DFT results

Q: What does detailed balance with unit sticking on rev-vdW-DF2 give for Rh(EtCp)(chd) adsorbed on Rh(211) (chd: 1,3-cyclohexadiene) (remark: this method missed its lab check on binding energies)?
A: The log10 of the desorption rate constant in s⁻¹ (200 °C) is -20.8, the log10 of the desorption rate constant in s⁻¹ (300 °C) is -13.9 and the log10 of the desorption rate constant in s⁻¹ (400 °C) is -9.1.

Q: What does r2SCAN give for Ga on Si's site next to interstitial H in diamond cubic Si (Fd-3m) (charge 0) (remark: such values missed their lab check; one k-point can split like atoms by about 0.3 eV; the frozen core may make Si's shifts 10 to 20% too large)?
A: The initial-state Si 2p binding-energy shift from the perfect crystal (mean over 3 atoms 4.2 Å from the defect's centre, the lower in value of 2 sorts there) is -0.06 eV, the initial-state Si 2p binding-energy shift from the perfect crystal (mean over 2 atoms 4.2 Å from the defect's centre, the higher in value of 2 sorts there) is 0.05 eV and the initial-state Si 2p binding-energy shift from the perfect crystal (mean over 2 atoms 4.4 Å from the defect's centre) is 0.06 eV.

Q: What does r2SCAN give for an In atom (neighbours O at 2.08, 2.09, 2.11, 2.28 and 2.31 Å; nearest metal Ga at 3.06 Å; 3.32 Å from the defect) at interstitial H (charge 0; as H on metal; nearest metals Zn at 1.7 Å, Zn at 2.8 Å, Ga at 2.9 Å, In at 3.2 Å and In at 3.3 Å) in amorphous In-Ga-Zn-O (In:Ga:Zn = 2:1:2) (remark: a learned potential made the glass; the structure isn't a minimum in HSE06; this method's Ga and In couplings were 30 to 70% too small in two measured radicals; the isotropic part lacks core polarization; this form is never the stable one in HSE06)?
A: The isotropic ¹¹⁵In hyperfine coupling is -16.8 MHz, the principal ¹¹⁵In hyperfine value (smallest in size) is -16.6 MHz, the principal ¹¹⁵In hyperfine value (middle in size) is -16.8 MHz and the principal ¹¹⁵In hyperfine value (largest in size) is -17.2 MHz.

Q: What does BEEF-vdW on rev-vdW-DF2 geometries give for an ordered monolayer of the sulfonic acid C12H26O3S (R-SO3H → RSO3* + ½ H2, R = dodecyl) on bare Co(0001) (3.17 molecules per nm², 1 per cell) (remark: not checked against measurements; uncertain by about 0.2 μB)?
A: The change in the ferromagnetic slab's spin moment on coating is 0.1 μB per molecule.

Q: What does LAK ΔSCF on r2SCAN geometries give for an In atom (with a share of the trapped electrons; neighbours O at 2.20 and 2.57 Å; nearest metal In at 3.46 Å; 2.91 Å from the defect) at interstitial H (charge -1; as a hydroxyl; nearest metals Zn at 2.4 Å, Zn at 2.4 Å, Ga at 2.6 Å, In at 2.9 Å and In at 3.5 Å) in InGaZnO₄ in a low-density amorphous state at 5.24 g/cm³ (remark: not checked against measurements; a learned potential made the glass; it may ionize in a larger cell; metals trap two of the electrons, and in HSE06 such forms are almost never as stable as charge +1; without the cell's charged background, about 0.2 eV higher per unit of positive charge)?
A: The core-level In 3d binding-energy shift (relative to its element's mean in the defect-free film) is -0.55 eV.

Task: estimate the PBE0-D3(BJ) on r2SCAN+rVV10 geometries result for the reaction Hf-N + H2O → Hf-OH + H-N of one molecule with one Hf-N bond in a-Hf₂Si₂O₅N₂ (at one 2.08 Å bond picked for a low transition state and for a low product, with the attacked Hf bonded to 3 N and 2 O, and the leaving N to 1 Si and 2 Hf at angles of 97° and 117° to the bond) (remark: barely checked against measurements; a learned potential made the glass; other bonds change too; probably about 0.2 eV too low, to judge by coupled cluster on molecules; the search is unsure in glasses with a metal; the attacked bond doesn't fully break).
Answer: transition-state energy (relative to the free gas and the empty glass) -0.57 eV

Task: estimate the LAK ΔSCF on r2SCAN geometries result for the nearest metal to an H on metal at an O vacancy holding one H (charge -1; with two electrons trapped on metals) in amorphous In-Ga-Zn oxide (In:Ga:Zn = 4:2:3) (remark: not checked against measurements; a learned potential made the glass; without the cell's charged background, about 0.2 eV higher per unit of positive charge; most sites may ionize in a larger cell; some sites include a lasting rearrangement of the glass; most sites are probably less stable than at charge +1).
Answer: core-level In 3d binding-energy shift (relative to its element's mean in the defect-free film, mean over 5 sites where that is In) 0.14 eV, core-level In 3d binding-energy shift (relative to its element's mean in the defect-free film, lowest of 5 sites where that is In) -0.29 eV and core-level In 3d binding-energy shift (relative to its element's mean in the defect-free film, highest of 5 sites where that is In) 0.51 eV

Task: estimate the ωB97M-V/SMD//B3LYP-D4 result for OH⁻ attack on Si(GeH₃)₃–H (molecular model of SiGe) in water with rupture of the Si–H bond (3 additional explicit water molecules, 1 M etchant, associative mechanism) (remark: this method missed its lab check).
Answer: electronic energy of the reactant complex relative to the separated reactants -22.2 kJ/mol, electronic energy of the first transition state relative to the separated reactants (Si-O forms) -13.7 kJ/mol, electronic energy of the first intermediate relative to the separated reactants (adduct) -38.0 kJ/mol, electronic energy of the second transition state relative to the separated reactants (Si-H breaks) 15.8 kJ/mol, electronic energy of the second intermediate relative to the separated reactants (with the bond broken and a new group on the center) 7.7 kJ/mol and electronic energy of the third transition state relative to the separated reactants (H transfer) 10.8 kJ/mol

Task: estimate the r2SCAN ΔSCF on HSE06 geometries result for an Al atom (bonded to 6 O at 1.92 to 2.01 Å; 1.0 Å into the amorphous Al2O3 from the interface) in a stack of orthorhombic Hf0.5Zr0.5O2(100) on amorphous Al2O3 (remark: atoms' shifts narrowly missed their lab check; one small model of the interface; the alloy is an ordered stand-in; the frozen core made Al's shifts 12% off in test molecules).
Answer: core-level Al 2p binding-energy shift (relative to the mean line inside the amorphous Al2O3) 0.25 eV

Task: estimate the HSE06 on r2SCAN+rVV10 geometries result for monoclinic (P21/c) ZrO2 with In on 6.25% of the cation sites and Ta on 6.25% of the cation sites (stress-free, one quasi-random Zr28In2Ta2O64 cell) (remark: not checked against measurements).
Answer: calculated band gap (counting any defect levels) 5.09 eV

Task: estimate the PBEsol on r2SCAN geometries result for Cuᵢ diffusion in Nb (niobium) (Im3̄m, #229) (remark: not checked against measurements; activation energies built on it missed their lab check).
Answer: migration barrier (in all three dimensions) 0.04 eV

Q: What does ωB97M-V//PBE0-D3(BJ) give for gaseous Pt(OAc)2?
A: The ground-state spin multiplicity is 1.